Simulation summary

formula; space group; system; theory; remark; result
GePt2SnSr; P4/nmm; -; WC; -; theoretical E_gap 0.00 eV
Co2PtSc; P4/mmm; ↑↑↓↓; HISS; -; "near-Fermi-level density of states (DOS, window half-width ≈ 0.4 eV) 0.284 states/eV per atom; largest atomic spin magnetic moment 1.694 μB; ΔE with respect to the parallel-spin start -41.27 meV per Co atom"
Au2Ga2In; P63/mmc; +2% uniaxial strain parallel to [0001]; optB86b-vdW; -; cell volume per atom 20.6 Å³/atom
LaNiTi; Pnma; -; r2SCAN; -; bulk modulus K 73 GPa
IrO4Ru; Cmmm; +2% uniaxial strain parallel to [010]; r2SCAN; -; "cell parameter a 6.477 angstrom; b lattice parameter 6.359 angstrom; lattice constant c 3.127 angstrom; calculated density 9.215 g cm⁻³; mean nearest-neighbour distance 1.967 angstrom; minimum first-shell coordination distance d_min of Ru 1.972 angstrom"
Hf3Si4Ta4Ti; Amm2; [010] axis strained by -3%, remaining dimensions unchanged; LDA; -; near-Fermi-level density of states (DOS, window half-width ≈ 0.4 eV) 0.495 states/eV per atom
Nb6AgPd3; Amm2; -; HSE06; -; theoretical E_gap 0.00 eV
rock-salt YSe; Fm-3m; at 4.5 GPa; r2SCAN; without LO-TO splitting; top zone-centre optical mode 226 cm^-1
U3RuRh2Sn3; P-6; +1.5% biaxial strain in the (0001) plane, other dimensions held; BEEF-vdW; -; "near-Fermi-level density of states (DOS, window half-width ≈ 0.2 eV) 1.450 states/eV per atom; spin polarization near the Fermi level 68.55 %; largest atomic spin magnetic moment 2.194 μB; energy relative to the unstrained structure 6.585 meV atom⁻¹; mean in-plane stress σ_∥ (positive = tensile) 3.418 GPa"
HgZnSeTe; Pmn21; -; HSE06; -; theoretical E_gap 0.50 eV
CdK2O4Ti; I-4; -; mBEEF; doubtful: it includes the strain energy of another functional's geometry; formation energy -2.31 eV per atom
Fe2Ni3Pd3; Pmmm; -; PBEsol; -; longest Fe bond length in the first coordination shell 2.665 angstrom